{"compound": "rutile TiO2", "space_group": "P4_2/mnm, no. 136", "system": "Li in an interstitial position", "method": "r2SCAN", "Q_Bader(Li), q = +1 [e]": 0.88}
{"compound": "gaseous AsH2Cl", "system": "name: chloroarsine", "method": "PBE0-D3(BJ)//ωB97X-D3(BJ)", "remark": "not checked against measurements", "adiabatic IP [eV]": 9.76, "adiabatic electron affinity (EA_a) [eV]": 0.89, "first VDE of the corresponding monoanion [eV]": 2.34}
{"compound": "Al", "space_group": "Fm-3m, no. 225", "system": "Pt_Al at the unstable stacking fault along the 1/6[11-2] slip path on (111)", "method": "PBEsol on r2SCAN geometries", "remark": "not checked against measurements", "E_seg at the site nearest the fault plane, negative for binding [eV]": -0.009, "E_seg at the most stable site near the fault, negative for binding [eV]": -0.046}
{"compound": "Si(100)-(2×1), with one NH2 and one H on each dimer, and every NH2 on the same side of the row", "system": "reaction Si-H* + SiMe3(NMe2) → Si-SiMe3* + HNMe2 (SiMe3(NMe2) = (dimethylamino)trimethylsilane), 1.18 nm² cell", "method": "optB88-vdW//r2SCAN+rVV10", "remark": "r2SCAN+rVV10 missed its lab check on barriers; a higher saddle may lie on the way; the saddle covers only part of the step", "activation energy from the adsorbed state [eV]": 1.37, "ETS relative to the separated reactants [eV]": 0.68}
{"compound": "α-Al2O3", "system": "N at the O position, net charge +3 e", "method": "r2SCAN", "net atomic charge from Bader analysis for one O atom 1.8 Å from the center of the defect [e]": -1.08, "net atomic charge from Bader analysis for one O atom 2.0 Å from the center of the defect [e]": -1.10, "2-atom average of the Al net atomic charge (Bader) at 2.0 Å from the defect center [e]": 2.50, "net atomic charge from Bader analysis for one Al atom 2.1 Å from the center of the defect [e]": 2.49, "2-atom average of the O net atomic charge (Bader) at 2.6 Å from the defect center [e]": -1.67, "net atomic charge from Bader analysis for one Al atom 2.7 Å from the center of the defect [e]": 2.49}
{"compound": "α-cristobalite SiO2(101) with 4.9 single Si-OH groups per nm²", "system": "reaction O-Hf(NEtMe)3* + MeOH → O-Hf(NEtMe)2(OMe)* + HNEtMe (co-reactant's ligand exchange; following O-H* + Hf(NEtMe)4 → O-Hf(NEtMe)3* + HNEtMe; the grafted Hf is bonded to one O and one OH of the surface), 1.63 nm² slab cell", "method": "RPBE//r2SCAN+rVV10", "remark": "not checked against measurements", "reactant adsorption energy (negative if bound) [eV]": -0.08, "energy of the separated products relative to the separated reactants [eV]": -1.07, "overall reaction energy at the best site found, separated reactants to separated products [eV]": -1.08, "pre-desorption reaction energy, from separated reactants to adsorbed products [eV]": -0.36, "product desorption energy [eV]": -0.71}
{"compound": "4H-SiC", "system": "Zn in an interstitial position, 4H polytype, +2 charge state, defect concentration 1×10²⁰ cm⁻³, free-carrier scattering neglected", "method": "PBEsol (partly with r2SCAN force constants) + T-matrix and Boltzmann transport", "remark": "the same calculation in r2SCAN missed its lab check on dopants that give free carriers; the defect's scattering is probably a little low", "average inverse relaxation time for phonon-defect scattering at 2 THz [ns⁻¹]": 0.68, "average inverse relaxation time for phonon-defect scattering at 3 THz [ns⁻¹]": 5.5, "average inverse relaxation time for phonon-defect scattering at 4 THz [ns⁻¹]": 45, "average inverse relaxation time for phonon-defect scattering at 6 THz [ns⁻¹]": 210, "average inverse relaxation time for phonon-defect scattering at 8 THz [ns⁻¹]": 110, "average inverse relaxation time for phonon-defect scattering at 12 THz [ns⁻¹]": 130}
{"compound": "amorphous InGaZnO4 with 6.9 OH groups per square nanometer", "system": "reaction O-AlMe(OiPr)* + H2O → O-Al(OH)(OiPr)* + CH4 (co-reactant's ligand exchange; following O-H* + AlMe2(OiPr) → O-AlMe(OiPr)* + CH4; the grafted Al is bonded to two O of the surface), 1.16 nm² slab cell", "method": "r2SCAN+rVV10", "remark": "one patch of a glass that a learned potential made", "formed Al-O bond length in the final state (FS) [Å]": 1.70}
{"compound": "SiCl3CH3/Cu(111)", "method": "RPBE//rev-vdW-DF2", "remark": "the same calculation in rev-vdW-DF2 missed its lab check", "adsorption energy, with more negative values meaning stronger binding [eV]": 0.32, "ΔEf [CH4(g)/SiH4(g)/HCl(g)/H2(g) reference] [eV]": -1.65}
{"compound": "an O vacancy near the interface of Si4O5N2 on Si(001)", "system": "4.3 Å into the amorphous Si4O5N2 from interface 1, at a site bonded to 2 Si", "method": "HSE06", "remark": "one site in one model; this method missed its lab check", "effective electron correlation energy, U_eff, of the defect in charge state +1 [eV]": -2.10}
{"compound": "SiF4 bound to the silicon-terminated (10-11) face of hexagonal-phase MoSi2", "method": "rev-vdW-DF2", "remark": "this method missed its lab check", "adsorption energy, with more negative values meaning stronger binding [eV]": -0.22, "formation energy referenced to gas-phase HF, SiH4 and H2 [eV]": -5.37}
{"compound": "adlayer of TiCp on N/Ti-terminated TiN(100)", "system": "simulation cell of 1.07 nm² in the surface plane", "method": "rev-vdW-DF2", "work function of the adsorbate-covered surface at 0.9 per nm² [eV]": 3.54, "average Bader charge per adsorbate at a coverage of 0.9 nm⁻² [e]": 0.44, "work function of the adsorbate-covered surface at 2.8 per nm² [eV]": 3.56, "work function of the adsorbate-covered surface at 3.7 per nm² [eV]": 3.44, "average Bader charge per adsorbate at a coverage of 3.7 nm⁻² [e]": 0.29, "work function of the adsorbate-covered surface at 4.7 per nm² [eV]": 3.68}
{"compound": "dissociation step *P(CH3)2 → *PCH3 + *CH3 on the Al-terminated (001) facet of theta-phase CuAl2", "method": "RPBE//rev-vdW-DF2", "forward activation barrier from the adsorbed reactant [eV]": 1.51}
{"compound": "gaseous SnF4(NCMe)", "system": "NCMe: acetonitrile", "method": "PBE0-D3(BJ)", "dipole moment μ [D]": 9.75, "HOMO energy, E_HOMO [eV]": -10.66, "calculated ΔE_HOMO-LUMO [eV]": 8.85, "E_ZPVE [kJ mol⁻¹]": 144.6, "standard molar entropy at 298 K [J/(mol K)]": 437, "strongest IR band position (harmonic) [cm-1]": 659}
{"compound": "single Mo atom on a free-standing 1H-MoS2 sheet one layer thick, with one S vacancy on its upper face, stretched 4% biaxially", "method": "HSE06+rVV10 on r2SCAN+rVV10 geometries", "remark": "the same calculation in r2SCAN+rVV10 missed its lab check; the top is a crossing of two electronic states; a lower path may be missing", "energy at the top of the pass-through barrier, relative to the atom far from the sheet [eV]": -2.81, "energy relative to an adatom on the pristine sheet at the transition state for passing through [eV]": -0.91}
{"compound": "aniline adsorbed on bare RuAl(110)", "system": "coverage 1.00 per nm², intact", "method": "r2SCAN+rVV10", "q_ads (Bader, net) [e]": -0.61, "ΔΦ [eV]": -1.24}
{"compound": "reaction [Ge(OH)6]²⁻ + C2H2O4 ⇌ [Ge(C2O4)(OH)4]²⁻ + 2 H2O in aqueous solution", "system": "ligand, in any protonation state: oxalate", "method": "ωB97M-V/SMD//B3LYP-D4 with 12 explicit outer waters", "remark": "not checked against measurements, and ωB97M-V/SMD's mean absolute error on binding constants is 1.8 log units", "logarithm of the equilibrium constant (log_10 K) at 25 °C": 16.6, "ΔG° of reaction at 25 °C [kJ mol⁻¹]": -94.9}
{"compound": "isolated Ti atom on a suspended pristine 1H-MoS2 monolayer", "method": "rev-vdW-DF2 on r2SCAN+rVV10 geometries", "remark": "the same calculation in r2SCAN+rVV10 missed its lab check", "energy at the top of the pass-through barrier, relative to the atom far from the sheet [eV]": -0.62}
{"compound": "one P atom on free-standing monolayer h-BN with a single B vacancy", "method": "RPBE-D3(0) on r2SCAN+rVV10 geometries", "remark": "r2SCAN+rVV10 missed the one such barrier measured; only between two bound sites, not for getting free; leaving the opening costs more; partly strain, at r2SCAN+rVV10's lattice constant", "through-sheet diffusion barrier measured from the landing position [eV]": 4.38}
{"compound": "the aqueous cleavage of the Si-Ge bond of Si(GeH3)(OH)2-GeH3 (a cluster model of SiGe) by HF", "system": "3 further explicit waters, etchant at 1 mol/L, associative path", "method": "DLPNO-CCSD(T)/CBS//B3LYP-D4 plus ωB97M-V/SMD solvation", "remark": "this method missed its lab check; the change with temperature is unreliable; ωB97M-V's barriers for Ge and SiGe are far above those from measured etch rates", "log10 of the pseudo-first-order Eyring rate constant per bond in s⁻¹ at 80 °C and 1 mol/L etchant": 1.0}
{"compound": "As dangling bond with one As, one Ga and one In back-bond near the Al2O3/As-terminated In0.5Ga0.5As(001) interface", "system": "top interface Al2O3/In0.5Ga0.5As(001) with As termination, no. 1, 0.9 Å on the In0.5Ga0.5As side", "method": "r2SCAN", "remark": "one site in one model; one charge is only metastable; a lower electronic state wasn't relaxed; the carrier is trapped on other atoms nearby; the same calculation in HSE06 failed its lab check on Si and SiC", "(+1/0) charge transition level above the VBM of In0.5Ga0.5As [eV]": -0.44}
{"compound": "migration of the C atom deeper into Nb at its (110) surface", "system": "1.6 C nm⁻², initial state: lowest-energy site ≤ 2.15 Å deep, final state: lowest-energy site 2.15–4.3 Å deep", "method": "RPBE on rescaled rev-vdW-DF2 geometries", "overall energy barrier without zero-point correction [eV]": 1.68}
{"compound": "a 3-atom Ir cluster on bare β-Mo2N(001)", "system": "lowest form found, unreacted with the surface", "method": "RPBE", "remark": "the same calculation in r2SCAN+rVV10 missed its lab check; rests on an intact structure that is metastable against reacting with the surface", "cluster binding energy per atom vs. separated adatoms on the surface (positive = bound) [eV]": -0.10, "energy to remove one atom from the cluster as an isolated adatom [eV]": 0.70, "ΔE per atom relative to bulk metal [eV]": 0.97, "energy released per atom on forming the adsorbed cluster from free gas-phase atoms (positive if exothermic) [eV]": 5.56}
{"compound": "a-InGaZnO (In:Ga:Zn = 1:1:4)", "system": "O atom (bonded to 1 In and 2 Zn at 1.86 to 1.97 Å), non-defective cell, melt-quench realization 1", "method": "LAK on r2SCAN geometries", "remark": "such values missed their lab check; a learned potential made the glass", "oxygen-17 quadrupolar coupling C_Q [MHz]": 4.04}